Computed values

Crystal  Symmetry  Case  Theory  Remark  Result
C-type scandium sesquioxide  -  V_Sc-N_O complex, charge -3, C1 symmetry, local vibrational mode: the only one found about its light atoms, mainly a stretch of Sc-N  r²SCAN  its lab check passed, but had no case like this; the defect has a further local mode, which wasn't calculated; may lie within the host's longitudinal optical band  harmonic vibrational frequency 723 cm-1; harmonic vibrational frequency with the defect's ¹⁴N replaced by ¹⁵N 718 cm-1
hydroxylated (1̄11)-oriented monoclinic HfO₂ surface with 2.3 × 10¹⁴ terminal and 2.3 × 10¹⁴ bridging OH per cm²  -  band of the O-H stretch of OH bonded to Hf (one mode per cell) at the reacting site before the step O-H* + O-MoO2Cl* → (O)2MoO2* + HCl (earlier: MoO2Cl2 binds at O-H and loses Cl as HCl), in-plane cell area of 1.3 nm²  r²SCAN+rVV10  such values missed their lab check in r2SCAN+rVV10; other bonds also changed, which the equation doesn't show  harmonic frequency 3814 cm-1; anharmonicity-corrected wavenumber (Morse model) 3628 cm-1; harmonic vibrational frequency upon H-to-D isotopic substitution 2776 cm-1
alpha-germanium  -  Liᵢ-Sn_Ge complex, at the measured lattice, charge +1, C2v symmetry, local vibrational mode: the highest of 3  RPBE  -  harmonic frequency calculated in the 64-atom host supercell with one k-point 375 cm-1
α-cristobalite SiO2(101) with 4.9 single silanols per nm²  -  band of the bend of CH bonded to two C and Ru (mixed with the skeletal bend at CH bonded to two C and Ru; the 6th highest in wavenumber of 6 such; 5 modes per cell) at the reacting site before the step O-Ru(C5H5)(CO)2* + H2O → O-Ru(OH)(CO)2* + CpH (earlier: RuCpEt(CO)2 binds at O-H and loses Et as C2H6), 1.6 nm² cell  PBEsol  such values missed their lab check in r2SCAN+rVV10  intensity-weighted band centre (harmonic) 815 cm-1
hexagonal gallium mononitride  -  Si_Ga-Mn_Ga complex, charge 0, Cs symmetry, local vibrational mode: the 8th highest of 8, in a phonon gap  r²SCAN  its lab check passed, but had no case like this  harmonic vibrational frequency 386 cm-1; harmonic LVM frequency ω with ³⁰Si instead of ²⁸Si as the defect Si atom 381 cm-1
zinc-blende InP  F-43m  N on P's site next to Si on In's site, charge +1, C3v symmetry, local vibrational mode: the 4th highest of 6, mostly of atoms other than the defect's Si and N, 2-fold degenerate, in a phonon gap  r²SCAN  its lab check passed, but had no case like this  harmonic vibrational frequency 267 cm-1; harmonic vibrational frequency with the defect's ¹⁴N replaced by ¹⁵N 267 cm-1
clean Rh(111)  -  band of the antisymmetric deformation of CH3 bonded to Al and Rh (mixed with the antisymmetric deformation of CH3 bonded to Al; the higher in wavenumber of 2 such; one mode per cell) at the reacting site before the step Cl* + AlMe2* → AlMe2Cl (earlier: AlMe2Cl monomer dissociates at its bond to Cl), in-plane cell area of 1.0 nm²  r²SCAN+rVV10  such values missed their lab check in r2SCAN+rVV10  harmonic frequency 1442 cm-1; harmonic vibrational frequency upon H-to-D isotopic substitution 1041 cm-1
clean Al(111)  -  band of the rock of CH3 bonded to N (the highest in wavenumber of 3 such; one mode per cell) at the reacting site before the step SiMe3* → SiMe2* + Me* (earlier: SiMe3(NMe2) dissociates at its bond to NMe2), in-plane cell area of 1.1 nm²  r²SCAN+rVV10  such values missed their lab check in r2SCAN+rVV10  harmonic frequency 1227 cm-1
zinc-blende gallium monoarsenide  -  O_As-N_As complex, charge +1, Cs symmetry, local vibrational mode: the 2nd highest of 6  r²SCAN  -  harmonic vibrational frequency 434 cm-1; harmonic frequency calculated in the 64-atom host supercell with one k-point 437 cm-1; harmonic vibrational frequency with the defect's ¹⁴N replaced by ¹⁵N 421 cm-1
zinc-blende CdTe  F-43m  Ag on Cd's site next to interstitial H, charge 0, C3v symmetry, local vibrational mode: the 2nd highest of 2, a bend or wag of H across its bonds to Te and Ag, 2-fold degenerate  r²SCAN  -  harmonic vibrational frequency 394 cm-1; harmonic frequency calculated in the 64-atom host supercell with one k-point 392 cm-1
β-Si₃N₄(0001) covered with NH₂ (6.0 nm⁻²) and NH (6.0 nm⁻²)  -  band of the Mo-N stretch of N bonded to Mo and Si (mixed with the twist of NH2 bonded to two Si; Si-N stretch of N bonded to Mo and Si; one mode per cell) at the reacting site after the step N-MoF5* + N2H4 → N-MoF4(NHNH2)* + HF (earlier: MoF6 binds at N-H and loses F as HF; one surface proton had also moved), in-plane cell area of 1.5 nm²  r²SCAN+rVV10  such values missed their lab check in r2SCAN+rVV10; the product may have lower forms  harmonic frequency 1094 cm-1
molybdenite (moly disulfide)  P6₃/mmc  Ti_Mo-C_S complex, 2H polytype, at the measured lattice, charge 0, Cs symmetry, local vibrational mode: the highest of 3  HSE06  -  harmonic vibrational frequency 675 cm-1